Computed values

Os2PO5 [#141]; r2SCAN meta-GGA; E_form: -1.06 eV/atom
MgMn2C [R3m]; WC; E_form: -0.03 eV/atom
CsCuAs [C2/m]; vdW-DF3-opt2 (remark: doubtful: it includes the strain energy of another functional's geometry); E_form: -0.28 eV/atom
Ni3Ag3Sn2 [#99]; r2SCAN meta-GGA; E_form: 0.03 eV/atom
InB6N4Sb3 [#44]; r2SCAN meta-GGA; E_form: 0.56 eV/atom
Zn4Sn2SeTe5 [#156]; DFT (PBEsol); E_form: -0.24 eV/atom
K7Au5Sb4O16 [#3]; DFT (PBEsol); E_form: -1.18 eV/atom
Ba2LaRhO6 [#12]; vdW-DF-cx (remark: doubtful: it includes the strain energy of another functional's geometry); E_form: -2.51 eV/atom